Calculated properties

[hybrid DFT (HSE06)] tin dioxide, (001)-oriented film, slab thickness of about 8 Å: valence band maximum below the vacuum level = 7.68 eV
[DFT-PBE] hR3-calcium disilicide, Ga-for-Si substitution, substituted fraction x = 1/32 (remark: doubtful: it includes the strain energy of another functional's geometry): ΔE_sub = 0.15 eV
[r2SCAN+SOC] VSiC2 (P3m1, #156), In-for-Si substitution (site 2 of 2), substituted fraction x = 1/8 (remark: doubtful: it includes the strain energy of another functional's geometry): ΔE_sub = 2.99 eV
[WC] IrPtAl3 (P3m1, #156): calculated VBM–CBM gap = 0.00 eV
[RPBE] ordered Ti0.5Zr0.5, (100)-oriented film, t_film ≈ 8 Å, surface ∥ parent {11-20}_hex, V replacing the outermost Ti: calculated VBM–CBM gap = 0.00 eV
[DFT-PBE] SrLaI4(001) surface (C2/c, #15), d_slab = 6.2 Å: conduction band minimum below the vacuum level = 2.59 eV
[DFT-PBEsol] Zr2N (P42/mnm), Se substituting for N, 1 in 8: ΔE_sub = 3.07 eV
[DFT (r2SCAN)] InGaPAs (P3m1, #156), Si-for-P substitution (next to 3 Ga and 1 In), Si doping level: 25%: calculated E_LUMO − E_HOMO = 0.000 eV
[DFT-PBEsol] ordered W0.5Mo0.5C(11-20) surface (P-6m2, #187), d_slab = 5.8 Å: E_vac − E_F = 4.53 eV
[DFT-PBEsol] CsAg2I3 (Cmcm, #63), neutral Cu at an interstitial site, supercell of 24 atoms: calculated largest energy gap near the Fermi level = 1.328 eV, calculated E_LUMO − E_HOMO = 0.000 eV
[DFT-PBEsol] InP, (110) film, about 8 Å thick, with Y for the outermost In: average distance from each atom to its closest neighbor = 2.613 angstrom, thickness excluding van der Waals radii = 6.394 angstrom, distance from a substituent to the closest unsubstituted atom of the slab = 2.629 angstrom
[MACE-MPA-0 (machine-learned potential)] ZrSiN2O(010) surface (Cc, #9), d_slab = 5.7 Å: surface energy γ = 1.37 J/m2